Computed values

Crystal, Space group, Functional, Remark, Bulk/shear modulus ratio, vl [km/s], Shear wave velocity [km/s], Mean acoustic wave velocity [km/s], Characteristic Debye temperature Θ [K], "κL,min [W/(m·K)]"
Ag₂AuZn₅, I4/mmm, r2SCAN meta-GGA, "metallic, and in good metals electrons carry most of the heat", 4.16, 3.82, 1.63, 1.84, 222, 0.64
PdSeO₄, C2/c, r2SCAN meta-GGA, -, 1.78, 2.91, 1.65, 1.83, 219, 0.56
DyCo₄B₄, P4₂/nmc, r2SCAN meta-GGA, "metallic, and in good metals electrons carry most of the heat", 2.01, 6.81, 3.72, 4.15, 582, 1.8
La₂AgCuO₂Te₂, P4̄m2, r2SCAN meta-GGA, -, 4.13, 3.60, 1.54, 1.74, 186, 0.48
FeNi₆Pt, P4/mmm, r2SCAN meta-GGA, "metallic, and in good metals electrons carry most of the heat", 2.33, 5.60, 2.93, 3.28, 434, 1.3
V₄WMo₄, I4/mmm, r2SCAN meta-GGA, "metallic, and in good metals electrons carry most of the heat", 3.09, 5.98, 2.84, 3.20, 391, 1.1
Y2Ag3SbSe6, C2/m, r2SCAN meta-GGA, -, 3.34, 3.70, 1.71, 1.93, 199, 0.48
Y₂Cu₂P₃, C2/m, r2SCAN meta-GGA, "metallic, and in good metals electrons carry most of the heat", 1.68, 5.94, 3.43, 3.80, 433, 1.0